The (1 0 1̄) face of BaAl₄O₇ (C2/c) was studied in r2SCAN, where its γ_surf equals 1.36 J/m².
Within HSE06, LaPS (Pnma) is found to have a theoretical energy band gap of 0.76 eV.
Within r²SCAN+rVV10, the (1 0 2) face of C₁₁H₁₅BF₂ (P1̄) is found to have a γ_surf of 0.14 J/m².
Within HSE06, BaSrAl₄O₈ (Imm2) is found to have a theoretical energy band gap of 6.13 eV.
Within PBEsol, AgTi₃Se₆ (R3̄) is found to have a modulus of elasticity in shear of 28 GPa and a Young modulus of 70 GPa.
Within r2SCAN, CdGa₂SiAs₄ (I4̄2m) is found to have an E_f of -0.32 eV/atom.
Within r2SCAN, Sc₄TiNi₅ (Cmmm) is found to have a net spin moment of 0.00 Bohr magnetons per atom.
Within r2SCAN, MgSn2O5 (C2/c) is found to have a density of 5.96 g/cm3, a formation energy with respect to competing phases of 57 meV atom⁻¹ and an E_coh per atom of 4.90 eV/atom.
Within r2SCAN, the (1 0 0) face of L10 FeNi (P4/mmm) is found to have a γ_surf of 2.57 J/m².
Within diffusion Monte Carlo on cohesion (with LDA's fixed nodes, against r²SCAN), Ca₂PF (R3̄m) is found to have a DMC correction to the cohesive energy of -0.17 eV/atom.
Within r²SCAN+rVV10, Ga₂PbTe (I4̄2d) is found to have a net spin moment of 0.00 Bohr magnetons per atom.
Within r2SCAN, AgBr₂Cl (P2₁/m) is found to have an average volume per atom of 28.2 Å³/atom.
Within r²SCAN+rVV10, Sr₂Cu(OH)₆ (strontium hexahydroxocuprate(II)) (P2₁/c) (remark: the magnetic order is undecided) is found to have a net spin moment of 0.00 Bohr magnetons per atom.
C15 HfCr₂ was studied in r2SCAN, where its average volume per atom equals 15.7 Å³/atom.
VRu₃ (P6₃/mmc) was studied in r2SCAN, where its net spin moment equals 0.08 Bohr magnetons per atom.
Within r2SCAN, normal spinel cobalt gallate is found to have a highest magnetic moment on any atom of 2.45 Bohr magnetons, a magnetic polarization J of 0.00 T and an energy of the lowest non-ferromagnetic order relative to the ferromagnetic state of -14 meV per magnetic atom.